{"formula": "ordered Mg₀.₅Cd₀.₅", "sg": "Pmma", "xc": "r2SCAN", "crystal density [g cm⁻³]": 5.47, "energy above the convex hull of competing phases [meV per atom]": -20, "cohesive energy (E_coh) [eV/atom]": 1.50, "DOS(EF) [per eV per atom]": 0.27}
{"formula": "GaCu₂Ca", "sg": "P6₃/mmc", "case": "(101̄3) surface plane", "xc": "r2SCAN", "E_surf [J/m²]": 1.1}
{"formula": "PdHo₂BaO₅", "sg": "P4/mbm", "xc": "r2SCAN", "bulk modulus B0 [GPa]": 153}
{"formula": "Ga₅P₃Se₃", "sg": "Pmc2₁", "xc": "r²SCAN+rVV10", "magnetization M [Bohr magnetons per atom]": 0.0}
{"formula": "AlAgK₂Sb₂", "sg": "Ibam", "xc": "r2SCAN", "calculated smallest direct band-gap energy Eg,dir [eV]": 0.64}
{"formula": "Ca2CuO3", "sg": "Immm", "xc": "r²SCAN+U", "Λ50 (r2SCAN+U phonon BTE, 300 K) [nm]": 17.9, "relative weight of four-phonon processes in the scattering of heat-conducting phonons at 300 K (r2SCAN+U Boltzmann transport) [%]": 8.6}
{"formula": "RbTlCr2V6O16", "sg": "P1", "case": "temperature: 300", "xc": "Boltzmann equation in r²SCAN+U", "remark": "without scattering by spins", "κl,avg (300 K, phonon BTE, r2SCAN+U) [W/mK]": 2.98, "lowest directional κL at 300 K (r²SCAN+U) [W/mK]": 1.53, "κL,max/κL,min (r2SCAN+U, 300 K)": 3.8}
{"formula": "Rb4LiSn8TeBr19", "sg": "P1", "xc": "HSEsol", "calculated Eg [eV]": 2.7}
{"formula": "Pt2S5", "sg": "Pmmm", "xc": "r²SCAN+rVV10", "reflectance contrast between polarisations at 633 nm [points]": 9}
{"formula": "FeOF", "sg": "Pmn2₁", "case": "temperature: 300, grain: 50", "xc": "r²SCAN+U", "remark": "without scattering by spins", "r2SCAN+U Boltzmann-transport lattice thermal conductivity κl along the highest-κ direction at 300 K [W/mK]": 9.63, "average lattice thermal conductivity of the isotopically pure crystal at 300 K (BTE, r2SCAN+U) [W/mK]": 7.39, "lattice thermal conductivity along the a axis at 300 K from the Boltzmann transport equation with r2SCAN+U [W/mK]": 9.63, "lattice contribution to the thermal conductivity along b at 300 K (Peierls–Boltzmann equation, r2SCAN with a Hubbard U correction) [W/mK]": 5.63, "r²SCAN+U Boltzmann transport lattice thermal conductivity κ_lat along [001] at 300 K [W/mK]": 6.87}
{"formula": "Bi₄SrSi₃O₁₃", "sg": "P6₃", "case": "temperature: 300", "xc": "r2SCAN", "c-axis κ_lat at 300 K from first-principles Boltzmann transport (r²SCAN) [W/mK]": 0.81}
{"formula": "TaCuO₃", "sg": "R3̄c", "xc": "r²SCANh", "εs": 229}